HSE06-D3(BJ)//r²SCAN+rVV10 predicts that the etch step (*O)Si(OH)3 + H2O(g) → *OH + Si(OH)4(g) (H2O breaking the last Si-O back bond; once the site has reacted with 2 H2O) on a-SiO₂ with 4.1 surface OH sites per nm² (at the Si atom initially coordinated to four O atoms at 1.62, 1.63, 1.63 and 1.63 Å, breaking the 1.63 Å bond, 1.45 nm² supercell) (remark: one patch of a glass that a learned potential made; one site of one small amorphous model; the surface is metastable, as it has a lower form) has a calculated initial thin-slab band gap including surface states of 7.37 eV, a slab HOMO energy vs. vacuum before the reaction step of -8.79 eV, a position of the slab's lowest empty level prior to reaction, with the vacuum level set to zero of -1.41 eV, a calculated Eg of the thin slab at the TS, surface states included of 7.19 eV, a calculated electronic band gap of the thin slab model at the end of the step, including surface states, with any evolved gas removed of 7.34 eV and an E_HOMO − E_vac of the slab (after the step, any gaseous product desorbed) of -8.91 eV.